Simulation summary

Calculations on a (101) slab of Cr2Rh3Zn (P4/mmm) (11.3 Å film) with r2SCAN meta-GGA yield a density of states within about 0.2 eV of the Fermi energy of 0.865 states/eV per atom, a spin polarization P close to the Fermi level of 58.56 % and a maximum local spin moment of 3.693 μB.
Calculations on Li on the Ge site (Li_Ge) (3-fold site) in a sheet of Ge2SeTe (12.5% Li) with SG4 (remark: doubtful) yield a workfunction of 4.25 eV.
With BEEF-vdW, we obtain for Zr on the Hf site (Zr_Hf) (site 2 of 2) in Hf2AsP (R3m) (1 in 26) (remark: doubtful: it includes the strain energy of another functional's geometry) a substitution energy E_sub of -0.33 eV.
Calculations on a (001) slab of Pd8AuSn2 (Immm) (12.0 Å film) with r2SCAN+rVV10 yield a density of states within about 0.2 eV of the Fermi energy of 0.445 states/eV per atom.
With optPBE-vdW, we obtain for Co4PdPt4Ni4 (I4/m) a density of states within about 0.4 eV of the Fermi energy of 1.198 states/eV per atom, a spin polarization P close to the Fermi level of -55.37 % and a maximum local spin moment of 1.790 μB.
Calculations on TaNbPd6 (P-6m2) with GGA-PBEsol yield a bulk elastic modulus of 231 GPa.
With DFT-LDA, we obtain for Zr3Se (I-4) a density of states within about 0.4 eV of the Fermi energy of 0.839 states/eV per atom.
Calculations on a (100) slab of MnIr2Co (I-4m2) (5.5 Å film) with r2SCAN meta-GGA yield a magnetization M of 1.45 μ_B/atom.
Calculations on rocksaline MgMoN2 with HSE06 hybrid DFT yield a calculated largest gap near EF of 1.224 eV and a calculated electronic gap between occupied and empty levels of 1.224 eV.
Calculations on the (100) surface of Au8InSn2 (C2/m) (7.4 Å film) with GGA-PBEsol yield a workfunction of 4.51 eV.
Calculations on the (110) surface of TmAg2In (Fm-3m) (9.7 Å film) with GGA-PBEsol yield a density of states within about 0.2 eV of the Fermi energy of 2.813 states/eV per atom and a maximum local spin moment of 1.328 μB.
Calculations on Sr2Au3Ga6 (P-62m) with MACE-MPA-0 (machine-learned potential) yield an elastic stiffness c44 of 19.57 GPa, an isotropic Poisson ratio (VRH) of 0.332, a vL (polycrystal) of 3.213 km s⁻¹, a vt (polycrystal) of 1.611 km s⁻¹ and a Debye temperature from elastic constants of 191.7 K.
With r2SCAN meta-GGA, we obtain for Bi on the Ta site (Bi_Ta) (site 1 of 3) in Hf3Ta4NbC8 (P2/m) (1 in 8) a density of states within about 0.4 eV of the Fermi energy of 0.233 states/eV per atom.
With r2SCAN+SOC, we obtain for a (110) slab of Ba4PoI4 (C2/m) (9.2 Å film) a CBM depth below vacuum of 2.39 eV.
Calculations on Sr4Zr4O11 (P1) with BLYP yield a calculated largest gap near EF of 2.625 eV and a calculated electronic gap between occupied and empty levels of 0.243 eV.
With r2SCAN meta-GGA, we obtain for the (001) surface of YRe4Si2 (P42/mnm) (8.2 Å film) a density of states within about 0.2 eV of the Fermi energy of 0.570 states/eV per atom.
Calculations on a (10-10)-oriented film of WTi2O6 (about 13 Å thick (on the ordered crystal's own axes), with V for the outermost Ti) with r2SCAN meta-GGA yield a density of states within about 0.2 eV of the Fermi energy of 0.294 states/eV per atom, a spin polarization P close to the Fermi level of 87.01 % and a maximum local spin moment of 2.061 μB.
Calculations on a free-standing 2D crystal of WTe2 (P-6m2) (2 layers) with vdW-DF-cx yield a CBM depth below vacuum of 3.63 eV.
With GGA-PBEsol, we obtain for a neutral B-on-P antisite (B_P) (site 2 of 6) in GaAlBP3 (P3m1) (48-atom cell, from the pure elements) a defect formation energy of 2.96 eV.
Calculations on a (100) slab of Fr2WOCl5 (I4mm) (7.1 Å film) with HISS (remark: doubtful: it includes the strain energy of another functional's geometry) yield a surface energy σ of 0.08 J m-2.
Calculations on MgSn4Te5 (I4/m) with PET-MAD-S 1.6 (machine-learned potential) yield a V/N of 31.4 Å3/atom.
With SevenNet-l3i5 (machine-learned potential), we obtain for a (010) slab of In2PAs (Cm) (8.5 Å film) a surface energy σ of 0.50 J m-2.
Calculations on Sc on the Ca site (Sc_Ca) in CaYPd4In2 (P-6m2) (1 in 4) with GGA-PBEsol yield a substitution energy E_sub of -0.26 eV.
Calculations on a (11-20) slab of NbMoN2 (P63/mmc) (7.2 Å film) with r2SCAN meta-GGA yield a density of states within about 0.2 eV of the Fermi energy of 0.609 states/eV per atom.